Q: What does harmonic transition-state theory on RPBE//rev-vdW-DF2 give for the reaction Rh(EtCp)(cod)* + O* → Rh(EtCp)* + cyclo[CH(O)CH2CH2CHCHCH2CH2CH]* on Rh(100) (cod: 1,5-cyclooctadiene) (remark: only an estimate, as no saddle converged)?
A: The log10 of the backward rate constant in site⁻¹ s⁻¹ at 300 °C and unit coverages is -29.6.

Task: estimate the RPBE//rev-vdW-DF2 result for H2 on Si-terminated tetragonal WSi2(112) with 14.5 preadsorbed Si atoms/nm² (periodic surface cell of 1.24 square nanometres) (remark: the same calculation in rev-vdW-DF2 missed its lab check on clean surfaces; the surface itself rearranges; the layer rearranges into a lower form than its reference; an adsorbed state may be short-lived; the search may have missed a lower arrangement of the layer).
Answer: adsorption energy E_ads (negative = bound) -0.21 eV and shift in adsorption energy vs. the clean surface (positive if weaker) -0.23 eV

Task: estimate the PBEsol result for Gd-substituted wurtzite GaN (33.3% cation-site substitution) ((0001) layer under equibiaxial strain of +2%, one Ga32Gd16N48 special quasi-random cell, domain-wall-free polarity inversion through the h-BN-like layered structure) (remark: the same calculation in r2SCAN+rVV10 missed its lab check; real films switch at far lower fields).
Answer: intrinsic coercive field for forward switching, from the steepest slope of the energy path 23.5 MV/cm and theoretical intrinsic coercivity from the steepest slope of the polarization-reversal path, backward 23.9 MV/cm

Task: estimate the one-shot HSE06 on r²SCAN+rVV10 orbitals and geometries result for an isolated slab with 8 metal-atom layers built from bulk ferroelectric Pca21 Hf0.5Zr0.5O2 in the (011) orientation (c is the polar axis, cation planes alternate between Hf and Zr, added ion pairs (H⁺ on the negative surface, OH⁻ on the positive), 1 per 1×2 cell of 75 Å²) (remark: not checked against measurements; the bare film is only metastable; sensitive to the arrangement of H).
Answer: IE shift vs. bare film (from bulk Ev, avg. of both faces) 0.38 eV

Q: What does PBE0-D3(BJ)//ωB97X-D3(BJ) give for gas-phase CH4 activation by Mo(C6H6)(CO)2 through oxidative addition to yield MoH(C6H6)(CH3)(CO)2 (remark: the same calculation in ωB97M-V missed its lab check on activation energies; part of the path wasn't followed, so the barrier may be higher)?
A: The enthalpy barrier at 298 K with respect to the free reactants on the singlet potential energy surface is 28.5 kJ/mol.

Q: What does r²SCAN ΔSCF on r²SCAN+rVV10 geometries give for a C atom (bonded to H and 2 C) of intact adsorbed Pt(MeCp)Me3 on Ru(0001) with one hcp-bound O atom per four top-layer Ru atoms (2×2 periodicity) (0.99 nm⁻² coverage) (remark: not checked against measurements; partly dissociated, with a bond stretched by over 18%)?
A: The core-level C 1s binding-energy shift (relative to C bonded to H, 2 C and Pt in gaseous Pt(MeCp)Me3, 1.43, 1.43 and 2.33 Å from its heavy neighbours, after adding the adsorbate-free surface's work function) is -1.51 eV, the initial-state part of the C 1s shift (relative to C bonded to H, 2 C and Pt in gaseous Pt(MeCp)Me3, 1.43, 1.43 and 2.33 Å from its heavy neighbours, after adding the adsorbate-free surface's work function) is 0.67 eV and the final-state (screening) part of the C 1s shift (relative to C bonded to H, 2 C and Pt in gaseous Pt(MeCp)Me3, 1.43, 1.43 and 2.33 Å from its heavy neighbours, after adding the adsorbate-free surface's work function) is -2.18 eV.

Q: What does rev-vdW-DF2 give for the band of the wag of SiH2 bonded to C and Ge (mixed with the rock of CH3 bonded to Si; Si-C stretch of CH3 bonded to Si; one mode per cell) at the reacting site after the step SiH3CH3(g) → SiH2CH3* + H* (at neighbouring atoms of two dimers in one row (bare Si and bare Ge)) on clean Si(001)-2×1 (2.4 nm² cell) (remark: not checked against measurements; the product may have lower forms)?
A: The IR intensity per cell with the field normal to the surface is 6.1 km/mol.

Task: estimate the r²SCAN on HSE06 geometries result for In on Hf's site next to Lu on Hf's site in monoclinic HfO2 [P21/c] (charge -1, spin 1/2, about C1 symmetry, nucleus: O with 2 Hf at 2.01 to 2.03 Å and 1 Lu at 2.25 Å, 2.79 Å from the atom with the most spin) (remark: this charge is never the stable one).
Answer: oxygen-17 quadrupole coupling constant (QCC) 1.19 MHz and net spin within the atom's Voronoi cell 0.041 electrons

Q: What does r²SCAN molecular dynamics give for the recoil ejection of V from the surface of clean VN(100) (8.125 eV V recoil perpendicular to and away from the surface, site 0.33 Å below the outermost atom, 5 V–N surface bonds, cell area 0.67 nm², 0 K, one run)?
A: The spin moment inside the atomic spheres of the vanadium at 110.62 fs is 3.39 Bohr magnetons and the spin moment inside the atomic spheres of the vanadium at 141.49 fs is 3.44 Bohr magnetons.

Task: estimate the PBEsol on r²SCAN geometries result for the Pd_{C} defect in cubic TiC (titanium carbide) [Fm-3m, No. 225] (element-rich limits at μi = μi(pure element) or where a vacancy formation energy reaches zero, other compounds neglected) (remark: not checked against measurements).
Answer: solution energy of Pd under Ti-rich conditions, relative to bulk Pd 3.84 eV and solution energy of Pd under C-rich conditions, relative to bulk Pd 4.51 eV

Q: What does PBEsol give for an ordered alloy with S on 1 of 8 N sites in TiN (titanium nitride) [Fm-3m, No. 225] (neutral Ti8N7S cell of symmetry Fm-3m, in tension along [100], other stresses relaxed) (remark: not checked against measurements; earlier instabilities weren't tested; the pure host has one before its peak)?
A: The ideal tensile strength σ_ideal at the first Cauchy stress maximum is 30.9 GPa, the critical engineering strain εc at peak tensile stress is 15 % and the relative change in ideal tensile strength (ITS) compared with the undoped material is -7.1 %.

Q: What does r²SCAN give for Bi on Ru's site in amorphous Ru50Zr50 (mean over sites) (remark: not checked against measurements; a learned potential made the glass)?
A: The substitutional defect formation energy (bulk Bi and bulk Ru reservoirs) is 0.61 eV.

Task: estimate the LAK on r²SCAN geometries result for an O atom (bonded to 2 Ga and 1 Zn; 2.63 Å from the defect) at interstitial H (charge -1; as H on metal; nearest metals Ga at 1.6 Å, Ga at 2.7 Å, Zn at 2.7 Å, Zn at 3.0 Å and Zn at 3.3 Å) in non-crystalline In–Ga–Zn oxide with [In]:[Ga]:[Zn] = 1:2:1 (remark: such values missed their lab check; a learned potential made the glass; usually not the lowest form at this charge).
Answer: nuclear quadrupole coupling constant C_Q of ¹⁷O 5.23 MHz

Q: What does r²SCAN give for an O atom (bonded to 2 Ga and 1 Zn; 2.68 Å from the defect) at an O vacancy with one H 2.8 Å away (charge -1; as H on metal; the missing O was bonded to 1 In, 1 Ga and 2 Zn; the metals nearest to the vacant site are Ga at 1.5 Å, In at 1.8 Å, Zn at 2.7 Å, Zn at 2.9 Å and Zn at 3.0 Å) in amorphous In-Ga-Zn oxide (In:Ga:Zn = 3:1:2) (remark: not checked against measurements; a learned potential made the glass; it may ionize in a larger cell; metals trap two of the electrons, and in HSE06 such forms are almost never as stable as charge +1; without the cell's charged background, about 0.2 eV higher per unit of positive charge; with the core hole its sign may differ)?
A: The O 1s binding energy shift without final-state effects, relative to the O average in the defect-free film is -0.01 eV and the O 1s BE shift (initial state only, same atom, defective minus pristine) is -0.05 eV.

Task: estimate the HSE06 result for the Nb_{Sn}-Ga_{Sn} associate in rutile SnO2 (charge +1, spin 1/2, about Cs symmetry, nucleus: Ga with 5 O at 1.91 to 2.17 Å, part of the defect, 2.17 Å from the atom with the most spin) (remark: the isotropic part lacks core polarization).
Answer: ⁶⁹Ga isotropic hyperfine coupling -34.0 MHz and dipolar hyperfine coupling T(⁶⁹Ga) (A∥ = A_iso + 2T) 0.85 MHz

Q: What does DD-PBE0 on HSE06 geometries give for Ru on Si's site in 4H-SiC [P63mc] (4H polytype, charge +1, spin 1/2, on the hexagonal site of Si, about C1 symmetry, nucleus: Si with 4 C at 1.88 to 1.91 Å, 3.1 Å from the atom with the most spin) (remark: sensitive to the k-mesh; the isotropic part lacks core polarization)?
A: The ²⁹Si isotropic hyperfine coupling constant is -27.6 MHz and the ²⁹Si anisotropic hyperfine parameter b (with A∥ = a + 2b) is -4.20 MHz.

Q: What does HSE06 give for an O atom (bonded to 1 O at 1.46 Å and 3 Hf at 2.11 to 2.28 Å; 3.6 Å from the defect's centre; 3.8 Å into the amorphous HfO2 from the interface) at an O vacancy with added 2 F (charge +2; 1.5 Å into the amorphous HfO2 from the interface) in a stack of amorphous HfO2 on amorphous InGa3Zn2O8 (remark: one small model of the interface; includes a wider rearrangement of the stack)?
A: The ground-state IAO charge of O is -0.38 e.

Task: estimate the HSE06 ΔSCF result for an O atom (bonded to 1 Zn at 1.95 Å and 2 In at 2.07 Å; 5.7 Å from the defect's centre; 6.8 Å into the amorphous In3GaZn2O8 from the interface) at an O vacancy (charge 0; 6.8 Å into the amorphous In3GaZn2O8 from the interface) in a stack of a-Al2O3-coated a-In3GaZn2O8 (remark: atoms' shifts narrowly missed their lab check; one small model of the interface; includes a wider rearrangement of the stack; atoms move off their sites).
Answer: O 1s chemical shift relative to the same atom in the absence of the defect -0.22 eV

Q: What does rev-vdW-DF2 give for MoF5 on NH-precovered Mo(110) (10.7 NH/nm²) (periodic surface cell of 1.12 square nanometres) (remark: this method missed its lab check on clean surfaces; the layer rearranges into a higher form than its reference, and a lower one may exist; an adsorbed state may be short-lived; it may split as it lands)?
A: The adsorption energy E_ads (negative = bound) is -2.58 eV and the shift in adsorption energy vs. the clean surface (positive if weaker) is 1.42 eV.

Q: What does r²SCAN+rVV10 give for wurtzite ZnO with Sc on 8.33% of the cation sites and compensating vacancies on 4.17% of the cation sites (stress-free, one quasi-random Zn42Sc4O48 cell, single domain)?
A: The clamped-ion elastic stiffness C33 is 284 GPa.

Q: What does HSE06 give for strontium and niobium co-doped HfO2, monoclinic P21/c polymorph, 6.25% and 12.5% of cation sites respectively (zero stress, one Hf26Nb4Sr2O64 special quasirandom structure (SQS)) (remark: not checked against measurements)?
A: The calculated bandgap (counting any defect levels) is 4.58 eV.

Q: What does rev-vdW-DF2 give for Al(CH3)3 on Al/Ir-terminated IrAl(110) with 9.8 preadsorbed F atoms/nm² (periodic surface cell of 1.02 square nanometres) (remark: the surface itself rearranges; the layer rearranges into a higher form than its reference, and a lower one may exist; an adsorbed state may be short-lived; it may split as it lands; the layer has a lower arrangement that the search missed; the search may have missed a lower arrangement of the layer; may include a further rebuilding of the surface)?
A: The q_Bader(ads) is 1.15 e, the work function change upon adsorption, ΔΦ is -0.62 eV and the harmonic ν_max of the adsorbate is 3013 1/cm.

Q: What does PBEsol give for polar orthorhombic (Pca21) Hf0.5Zr0.5O2 with Be on 3.12% of the cation sites and compensating vacancies on 1.56% of the O sites ((001) film at 0% biaxial strain, one quasi-random Zr16Hf15BeO63 cell, lowest unconstrained path found for polarization reversal in 32 formula units) (remark: not checked against measurements)?
A: The polarization reversal barrier is 27.1 meV per formula unit.

Q: What does r²SCAN molecular dynamics give for one impact of a neutral 5 eV H atom on freestanding monolayer h-BN (incident along the normal, on a line that passes 0.71 Å from B at the top and 0.73 Å from N at the top, slab at 0 K) (remark: not checked against measurements; one trajectory, not a mean)?
A: The number of slab bonds that remain broken is 0.00.

Task: estimate the r²SCAN result for tetragonal TaAl3 intermetallic [I4/mmm, No. 139] (D022, uniaxial [100] tension under a fixed hydrostatic pressure of 8 GPa, all other stress components relaxed, stress and strain taken as increments from the hydrostatic state) (remark: past the first instability in r2SCAN).
Answer: volumetric strain at a tensile strain of 13.8% 7.0 %, volumetric strain at a tensile strain of 14.5% 7.3 %, volumetric strain at a tensile strain of 15% 7.3 %, volumetric strain at a tensile strain of 15.3% 7.4 %, volumetric strain at a tensile strain of 15.6% 7.3 % and volumetric strain at a tensile strain of 16.2% 1.2 %

Q: What does RPBE on r²SCAN geometries give for the Ca_{Hf} defect in cubic HfC (hafnium carbide) [Fm-3m, No. 225] (element-rich limits at μi = μi(pure element) or where a vacancy formation energy reaches zero, other compounds neglected) (remark: not checked against measurements)?
A: The solution energy of Ca under Hf-rich conditions, relative to bulk Ca is 3.61 eV and the solution energy of Ca under C-rich conditions, relative to bulk Ca is 2.49 eV.

Task: estimate the r²SCAN result for the Li_{Ga} defect in alpha-Ga2O3.
Answer: nearest-neighbour distance dNN of Li (neighbour: O), charge +2 1.80 Å, Li dopant offset from the lattice site at q = +2 0.59 Å, nearest-neighbour distance dNN of Li (neighbour: O), charge 0 1.86 Å, Li dopant offset from the lattice site at q = 0 0.28 Å, nearest-neighbour distance dNN of Li (neighbour: O), charge -1 1.86 Å and Li dopant offset from the lattice site at q = -1 0.23 Å

Q: What does PBEsol on r²SCAN geometries give for the W_{Ta} defect in hexagonal Ta5N6 (tantalum nitride) [P6_3/mcm, No. 193] (energetically preferred site among the inequivalent ones) (remark: not checked against measurements)?
A: The W impurity formation energy, referenced to bulk W and bulk Ta is 2.16 eV.

Task: estimate the HSE06 on r²SCAN geometries result for an O atom (bonded to 1 In and 2 Zn; 2.99 Å from the defect) at an O vacancy (charge 0; the missing O was bonded to 2 In and 1 Zn; nearest metals In at 1.9 Å, Zn at 2.3 Å, Zn at 2.6 Å, In at 2.7 Å and Zn at 3.2 Å) in non-crystalline In–Ga–Zn oxide with [In]:[Ga]:[Zn] = 2:1:2 (remark: such values missed their lab check; a learned potential made the glass; it may ionize in a larger cell).
Answer: nuclear quadrupole coupling constant C_Q of ¹⁷O 5.48 MHz

Q: What does rev-vdW-DF2 give for the reaction Pt(CO)* → Pt* + CO* on Si-terminated PtSi(011) (axes b < a < c) precovered with 12.7 Pt per nm² (periodic surface cell of 1.58 square nanometres) (remark: the layer has a lower arrangement that the search missed; the barrier may be too high, as the path starts above the reactants' lowest state; the surface itself rearranges; counts from the reactant's rearranged layer; the top may be too high, as its layer is in a higher form than the reactant's; the layer is metastable)?
A: The Pt-C bond length in the transition state (breaking bond) is 2.67 Å, the transition-state imaginary-mode wavenumber with immobile slab atoms, sign dropped is 66 1/cm, the Bader charge on the adsorbate in the transition state (net) is -0.67 e and the ΔZPE‡ (forward) is -0.02 eV.

Q: What does rev-vdW-DF2 give for AlI3 on the Al-precovered (15.8 atoms nm⁻²), Al/Rh-terminated RhAl(110) surface (periodic surface cell of 1.01 square nanometres) (remark: the surface itself rearranges)?
A: The q_Bader(ads) is -1.18 e, the work function change upon adsorption, ΔΦ is 0.28 eV and the harmonic ν_max of the adsorbate is 285 1/cm.

Task: estimate the r²SCAN result for an O atom (bonded to 3 In and 1 Zn; 2.59 Å from the defect) at interstitial H (charge +1; as a hydroxyl; nearest metals Zn at 2.4 Å, In at 2.8 Å, In at 2.8 Å, In at 2.9 Å and In at 3.2 Å) in amorphous oxide of In and Zn in the atomic ratio 2:1 (remark: not checked against measurements; a learned potential made the glass; without the cell's charged background, about 0.2 eV higher per unit of positive charge; with the core hole its sign may differ).
Answer: O 1s binding energy shift without final-state effects, relative to the O average in the defect-free film 0.69 eV and O 1s BE shift (initial state only, same atom, defective minus pristine) 0.24 eV